{"formula": "(0001)-oriented β-Si3N4 with surface concentrations of 6.0 × 10¹⁴ NH2/cm² and 6.0 × 10¹⁴ NH/cm²", "case": "surface N atom (bonded to 2 H and Si, and to Al of the adsorbate; donating an H bond to N; level with the adsorbate-free surface's top heavy atom) beside intact adsorbed AlMe2Cl, coverage 0.67 × 10¹⁴ cm⁻²", "xc": "PBEsol ΔSCF on r2SCAN+rVV10 geometries", "remark": "its lab check passed, but had no case like this", "binding energy E_b of the nitrogen 1s level with respect to the vacuum level of the surface without adsorbates (calibrated to one measured line) [eV]": 402.79, "binding energy offset of the nitrogen 1s photoemission peak from the substrate's own peak [eV]": 2.24}
{"formula": "amorphous SiO2 with 4.1 OH groups/nm²", "case": "N atom (in C11H24N3Zr; bonded to H, 2 C and Zr; donating an H bond to O) of reacted ZrCp(NMe2)3 (turned into C11H24N3Zr (with H from the slab, on O)), coverage 0.69 × 10¹⁴ cm⁻²", "xc": "PBEsol ΔSCF on r2SCAN+rVV10 geometries", "remark": "its lab check passed, but had no case like this; one small patch, and a learned potential made the glass; the surface is metastable, as it has a lower form; other products may be lower", "binding energy E_b of the nitrogen 1s level with respect to the vacuum level of the surface without adsorbates (calibrated to one measured line) [eV]": 404.82}